reaction 5/9 Al3Sc(s) + AlH(CH3)2(g) → 2/3 Al4C3(s) + 5/9 ScH2(s) + 53/18 H2(g) by optB88-vdW//rev-vdW-DF2 (remark: this method missed its lab check, putting depositions too far uphill) -> reaction energy without zero-point or thermal corrections -1.01 eV, free energy of reaction, ΔG_r, at 200 °C and a partial pressure of 1 bar for each gas -2.03 eV, free energy of reaction, ΔG_r, at 300 °C and a partial pressure of 1 bar for each gas -2.14 eV, free energy of reaction, ΔG_r, at 400 °C and a partial pressure of 1 bar for each gas -2.25 eV
dimer-reconstructed Si(100)-(2×1) surface with each dimer atom capped by one H, etch step Cl2(g) → Cl (on its neighbour Si) + Cl (on the site's own Si), with the surface's Si-Si (the named bond) parted (the first reaction of Cl2 near the Si-Si dimer bond of (*Si)2(*SiH)SiH), surface unit cell of 1.18 nm² by HSE06-D3(BJ)//r2SCAN+rVV10 (remark: r2SCAN+rVV10 missed its lab check on barriers; another bond may react more easily) -> activation energy E_a, referenced to the adsorbed state 0.50 eV, transition-state energy vs. reactants at infinite separation 0.27 eV, E_a,rev 3.76 eV, overall energy barrier (largest energy rise from any state to any later state) 0.50 eV
an O vacancy with added H near the interface of amorphous SiO2 on amorphous InGaZnO4 (model 2), 2.1 Å into the amorphous InGaZnO4 from interface 2 by r²SCAN (remark: one site in one model; shallow levels aren't counted; the passivant doesn't stay bonded at the defect; its depth differs with its charge) -> thermodynamically stable charge state for all Fermi levels in the gap of amorphous InGaZnO₄ 3 e
I-transfer step from adsorbed MoOI₃ to the Mo(110) surface, MoOI₃* → MoOI₂* + I* by harmonic transition-state theory on RPBE//rev-vdW-DF2 (remark: the barrier may be too low, as DFT didn't follow the whole path) -> log10(k_1/s⁻¹), forward step, T = 200 °C 10.8, log10(k_1/s⁻¹), forward step, T = 300 °C 11.1, log10(k_1/s⁻¹), forward step, T = 400 °C 11.3, 300 °C reverse rate constant per site at unit coverages, log10(k/s⁻¹) 8.3
InGaZnO₄ in P2/m, nearest-neighbor Li_Zn–v_In pair, ordered cation arrangement, at the In site with 6 O nearest neighbours, mean distance 2.19 Å, net magnetization 1 μB in charge state -1 and 2 μB in charge state -2, metastable structure in charge state -1 by DD-r2SCAN (remark: may be a broken-symmetry spin state; one charge is never the lowest (negative U); such values missed their lab check) -> E_em for electron capture at q = -1 (vertical, if radiative) 1.13 eV, vertical electron photoionization energy of the defect in charge state -2 3.55 eV, vertical emission energy for recombination of a valence band hole with the defect in charge state -2 0.53 eV, vertical optical ionization energy, hole to the valence band, initial charge state -1 2.95 eV
AlN in P6₃mc, pure edge threading dislocation with b = 1/3⟨11-20⟩, Burgers vector b = 1/3⟨11-20⟩, ξ ∥ [0001], glide plane (11̄00), most stable core structure found, periodic dipole array, core–core distance 16 Å by r²SCAN (remark: the same calculation in HSE06 missed its lab check) -> highest occupied electronic state of the two cores, referenced to the bulk valence band edge (bulk E_g = 4.91 eV) 0.56 eV, E_LUMO − E_VBM(bulk), lowest over both cores (bulk E_g = 4.91 eV) 3.81 eV
hydrogenated amorphous silicon nitride (a-SiN:H, 20 at.% H, Si₄₄N₆₂H₂₆ supercell), reaction Si-H + HF → Si-F + H2 of one molecule with one Si-H bond, at the bond giving the lowest saddle point located by r2SCAN on r2SCAN+rVV10 geometries (remark: barely checked against measurements; the glass is a bond-switching model; probably about 0.2 eV too low, to judge by coupled cluster on molecules) -> barrier height from the molecule's lowest-energy configuration adjacent to the bond 1.30 eV
an isolated pair of neutral Mo atoms, lowest electronic state found, relative to the separate atoms by scalar-relativistic r2SCAN (remark: not checked against measurements) -> two-body interaction energy at 0.7 Å separation 861.3 eV, two-body interaction energy at 0.8 Å separation 515.7 eV, two-body interaction energy at 0.9 Å separation 303.4 eV, two-body interaction energy at 1 Å separation 178.1 eV, two-body interaction energy at 1.1 Å separation 104.5 eV, two-body interaction energy at 1.2 Å separation 60.55 eV
transition state of the gas-phase reaction HfCpCl3 + HOSiH2OSiH2OH → Hf(OSiH2OSiH2OH)Cl3 + CpH, singlet path; second reactant: a molecular model of a pair of neighbouring silanols; surface modeled: silica by ωB97X-D3(BJ) (remark: another of the model's groups binds in the highest saddle, which may lie too low) -> incipient H–C bond distance 1.42 Å, Mayer bond index for the forming H-C bond 0.46
α-Al₂O₃, Mg_Al defect, charge-state-specific ground-state geometry by HSE (remark: the supercell may bias an open shell's anisotropy; not checked against measurements) -> ΔE^f (q = 0, hydrostatic, ΔV/V_0 = -1.5%) 129 meV, ΔE^f (q = 0, hydrostatic, ΔV/V_0 = +1.5%) -130 meV, change in defect formation energy at -2% biaxial strain in the (001) plane for charge state 0 294 meV, change in defect formation energy at +2% biaxial strain in the (001) plane for charge state 0 -333 meV, change in defect formation energy at -1% strain under uniaxial stress along [100] for charge state 0, most favorable orientation 50 meV, change in defect formation energy at +1% strain under uniaxial stress along [100] for charge state 0, most favorable orientation -65 meV
alpha-GaN, nearest-neighbor B_Ga–Mg_Ga pair, charge -1, C1 symmetry, local vibrational mode: the 6th highest of 8, in a phonon gap by r²SCAN -> proportion of the vibrational mode's kinetic energy localised on the boron of the defect 0.20, modal KE fraction (N neighbour, 1.59 Å from defect B) 0.20, modal KE fraction (N neighbour, 1.69 Å from defect B) 0.14, modal KE fraction (N neighbour, 1.71 Å from defect B) 0.12, modal KE fraction (N neighbour, 1.67 Å from defect B) 0.11, fractional contribution to the mode kinetic energy from a Mg atom in the neighbourhood of the defect 0.03
aqueous-phase reaction C₂H₄O₂S = C₂H₃O₂S⁻ + H⁺, ligand, in any protonation state: thioglycolate by r2SCAN-D4/SMD//B3LYP-D4 with 12 explicit outer waters (remark: the method's mean absolute error on like measurements is 2.0 log units) -> acid dissociation constant (pKa) at 25 °C 3.5
the reaction SiOC(CH3)(CHC(CH3)(O))* → acac* + Si* on Co(0001), acac: acetylacetonate by harmonic transition-state theory on optB88-vdW//rev-vdW-DF2 (remark: the same calculation in rev-vdW-DF2 missed its lab check on barriers) -> log10(k_1/s⁻¹), forward step, T = 200 °C 7.7, log10(k_1/s⁻¹), forward step, T = 300 °C 8.5, log10(k_1/s⁻¹), forward step, T = 400 °C 9.1, 300 °C reverse rate constant per site at unit coverages, log10(k/s⁻¹) 9.7
Zn-site-doped ZnO (P63mc, [Ta]/([Ta]+[Zn]) = 2.78%, N_Ta = 1.2×10²¹ cm⁻³), without spin-orbit coupling, r2SCAN cell size and shape kept as before doping, periodically spaced neutral dopants, local point group 3m by HSE06 on r2SCAN geometries (remark: not checked against measurements; its carriers are neither clearly free nor bound) -> mean energy of the lowest Ta d level in the conduction band (above the valence band edge) 4.97 eV, bottom of the lowest Ta d level in the conduction band (above the valence band edge) 4.89 eV, top of the lowest Ta d level in the conduction band (above the valence band edge) 5.03 eV, filling of the lowest Ta d level in the conduction band 0.0 %, share on Ta of the lowest Ta d level in the conduction band 46 %
a Ga dangling bond (backed by two As and one O) near the interface of Al2O3 on cation-terminated In0.5Ga0.5As(001), 0.5 Å into the In0.5Ga0.5As from interface 1, the upper cation-terminated (001) face of In0.5Ga0.5As against Al2O3, total charge 0, reaction: Ga• + H2 → Ga-H + H by HISS (remark: one path at one site in one model; the released atom ends up bonded, not free; not checked against measurements) -> formation energy of the initial state from the neutral dangling bond and gas-phase H₂ 0.02 eV, relative energy of the transition state (zero: separated neutral dangling bond and H₂ gas molecule) 0.96 eV, reaction energy ΔE_r with non-interacting reactants and non-interacting products 1.35 eV
amorphous indium zinc oxide with an atomic In:Zn ratio of 5:1, In atom (neighbours O at 2.01, 2.19, 2.19, 2.20 and 2.47 Å; H at 1.95 Å; nearest metal Zn at 2.96 Å; 1.95 Å from the defect) at an O vacancy holding two H (charge +1; as two H on metals; the missing O was bonded to 4 In and 1 Zn; nearest metals Zn at 1.9 Å, In at 2.4 Å, In at 2.6 Å, In at 2.8 Å and In at 2.8 Å) by HSE06 on r2SCAN geometries (remark: a learned potential made the glass; the structure isn't a minimum in HSE06; this form is never the stable one in HSE06) -> local s spin magnetization inside the PAW sphere 0.010 electrons, on-site p spin magnetisation within the PAW radius 0.013 electrons, d contribution to the atomic spin moment inside the PAW sphere 0.016 electrons
clean CoSi₂(111) with the surface stacking sequence Si/Co/Si, C atom (in C4H12NSi; bonded to 2 H, N and C; one of 2 alike) of reacted SiH3(NEt2) (split into C4H12NSi (on Co and Si) and H (on Co and Si)), areal coverage of 0.91 per square nanometer by r2SCAN+rVV10 (remark: other products may be lower) -> d_C-H 1.09 Å, d_C-N 1.50 Å, bonded C–C distance 1.51 Å, height z (z = 0 at the top heavy atom of the adsorbate-free surface) 2.9 Å
gas-phase dissociation MoO2(OMe)2 → MoO2(OMe) + OCH3 by CCSD(T)//ωB97X-D3(BJ) (remark: not checked against measurements; some of this molecule's thresholds have a large triples correction) -> D_0 4.20 eV
bare (111) face of copper, reaction [C5H9O2]* + Hf(NMe2)4 → NMe2* + [C5H9O2]Hf(NMe2)3* (Hf(NMe2)4 = tetrakis(dimethylamido)hafnium) at a full inhibitor layer of pivalic acid (bound by tBuCOOH → C5H9O2* + ½ H2; 3.4 per nm²), less one molecule per cell,, 1.48 nm² surface unit cell by r2SCAN+rVV10 (remark: not checked against measurements; a product has no bond to the surface, and might desorb) -> energy of the adsorbed products relative to the separated reactants -1.57 eV
methylated amorphous SiO2 (a model of SiOCH), with 2.8 Si-CH3 and 1.4 OH per nm², carrying the product of O-H* + Ru(C6H6)(chd) → O-Ru(C6H6)(chd·H)*, reaction Ru(C6H6)(chd·H)* + H2 → Ru(chd·H)(H2)* + C6H6 (with further changes of bonds), in-plane cell area 1.45 nm², pressure of the gas 10 Pa by transition-state theory on optB88-vdW//r2SCAN+rVV10 (remark: not checked against measurements; a lower path may exist; one patch of a glass that a learned potential made; the slab may have a lower form) -> k_B T² d ln k/dT for the reaction from the adsorbed state at 250 °C 1.13 eV, log10(k/s⁻¹) from the adsorbed state at 250 °C 1.3, decadic logarithm of the reaction probability per incident molecule at 250 °C -11.5
amorphous indium gallium zinc oxide with an atomic ratio of In:Ga:Zn = 3:1:2, O atom (bonded to 1 In, 1 Ga and 1 Zn at 1.84 to 2.06 Å), no defects, quench #5 by r²SCAN (remark: such values missed their lab check; a learned potential made the glass) -> ¹⁷O quadrupole coupling C_Q (eQV_zz/h) 5.57 MHz, EFG asymmetry parameter η 0.29
the gas-phase reaction SiH3(OAc) → SiH3 + OAc by a collision-limit estimate on ωB97M(2)//PBE0-D3(BJ) (remark: not checked against measurements) -> upper-bound log10 k(p→∞) at 200 °C, with k in s⁻¹ -34.0, upper-bound log10 k(p→∞) at 300 °C, with k in s⁻¹ -24.8, upper-bound log10 k(p→∞) at 400 °C, with k in s⁻¹ -18.3
Zn substituting for one Si atom at a depth of 0.6 Å in Co/Si-terminated CoSi(100) by rev-vdW-DF2 (remark: this method missed its lab check on pure metals; the clean slab may be magnetic) -> substitution energy of Zn for Si relative to bulk Zn and bulk Si 1.02 eV
amorphous gallium zinc oxide with an atomic Ga:Zn ratio of 2:1, O atom (neighbours Ga at 1.80 Å (which has 4 O), Ga at 1.90 Å (6 O), Zn at 1.99 Å (4 O)), no defects, quench #2 by HSE06 ΔSCF on r2SCAN geometries (remark: not checked against measurements; a learned potential made the glass) -> O 1s chemical shift in binding energy, referenced to the average of all O sites in the defect-free film -0.56 eV
3C-SiC in F4̄3m, v_Si defect, 3C polytype, charge -1, spin 3/2, about Td symmetry, nucleus: Si with 4 C at 1.83 to 1.91 Å, 1.83 Å from the atom with the most spin, mean of 12 alike by PBEsol on HSE06 geometries -> spin density integrated over the atom's Voronoi cell 0.013 electrons
gaseous AlH3(NEtMe2), name: (ethyldimethylamine)trihydridoaluminium (DMEAA) by ωB97X-D3(BJ) -> net Hirshfeld charge on the Al atom 0.25 e, net Hirshfeld charge on each monatomic H ligand of the central Al -0.20 e, Hirshfeld charge on the ethyldimethylamine ligand 0.34 e
diamond (C), As_C defect, charge +1, atom: C with 4 C at 1.52 to 1.56 Å, 2.6 Å from the defect by r2SCAN ΔSCF (remark: such values missed their lab check) -> C 1s core-level shift relative to the perfect crystal 1.03 eV, initial-state contribution to the C 1s core-level shift relative to the perfect crystal 1.03 eV, core-hole screening component of the carbon 1s XPS chemical shift vs. the defect-free crystal 0.00 eV
the gas-phase silylation Ir(CH2CHCH2)(CO)3 + Si2H6 → Ir(SiH3)(CO)3 + SiH3CH2CHCH2 by PW6B95-D3(BJ)//ωB97X-D3(BJ) (remark: not checked against measurements) -> H(products) − H(reactants) at 298 K -27.4 kJ/mol
Ce-doped o-HfO₂ (Pca2₁) at 12.5% cation substitution with clustered dopants, fully relaxed (zero stress), Hf₂₈Ce₄O₆₄ supercell, single ferroelectric domain, Voigt axes 1 ∥ long lattice vector and 3 ∥ P counted from fluorite by GGA-PBEsol (remark: not checked against measurements) -> 33 component of the piezoelectric stress tensor e -1.46 C/m2, 31 component of the piezoelectric stress tensor e -1.39 C/m2, 32 component of the piezoelectric stress tensor e -1.36 C/m2, 15 component of the piezoelectric stress tensor e -0.15 C/m2, 24 component of the piezoelectric stress tensor e 0.66 C/m2
clean (110) surface of InP, F atom (bonded to P of the surface) of reacted F2 (split into F (on P) and F (on In)), areal coverage of 0.68 per square nanometer by r2SCAN+rVV10 (remark: other products may be lower) -> F–P(surf) bond length 1.62 Å, height z (z = 0 at the top heavy atom of the adsorbate-free surface) 0.9 Å
A-La₂O₃, Ge_La defect, charge -1, atom: O with 1 Ge at 1.91 Å and 3 La at 2.48 to 2.62 Å, 1.9 Å from the defect by HSE06 ΔSCF on r2SCAN geometries (remark: such values missed their lab check) -> O 1s binding energy shift with respect to the corresponding site in the pristine bulk 0.36 eV, ΔE_B(O 1s) relative to the perfect-crystal O site average 0.49 eV
the gas-phase dissociation Ir(acac)(C4H6)⁺ → Ir(C4H6) + acac⁺ (rearranged), acac: acetylacetonato, ligand: butadiene by ωB97M-V//ωB97X-D3(BJ) (remark: not checked against measurements) -> 0 K dissociation energy 6.53 eV